Calculated properties

orthorhombic Be12SiB6 (No. 25) was studied in r2SCAN meta-GGA, where its atomic volume equals 8.0 A^3/atom.
hexagonal Ba5Nb2O9 (No. 194) was studied in r2SCAN meta-GGA, where its atomic volume equals 18.4 A^3/atom.